{"compound": "tetragonal LaNiRuGe₂", "space_group": "I4̄m2, No. 119", "method": "DFT (PBEsol)", "density of states within about 0.2 eV of the Fermi level [states/eV per atom]": 0.571, "shear modulus (Hill average) [GPa]": 66.40, "Young's modulus (Hill average) [GPa]": 169.3, "elastic constant C11 [GPa]": 204.5, "elastic constant C12 [GPa]": 93.19, "elastic constant C13 [GPa]": 95.47}
{"compound": "rhombohedral BaSrIn₂", "space_group": "R3m, No. 160", "method": "MACE-MPA-0 (machine-learned potential)", "elastic constant C44 [GPa]": 15.22, "Poisson's ratio (Hill average)": 0.235, "longitudinal speed of sound in a polycrystal [km/s]": 2.382, "transverse speed of sound in a polycrystal [km/s]": 1.402, "elastic Debye temperature [K]": 134.6}
{"compound": "Ge7SSe5Te", "space_group": "R3m", "method": "DFT (r2SCAN)", "mean electron mass [electron masses]": 0.25}
{"compound": "tetragonal MnIr₂Al₃", "space_group": "P4/mmm, No. 123", "system": "biaxially strained by -2.4% in the (110) plane", "method": "DFT (PBEsol)", "net moment [μB per atom]": 0.2}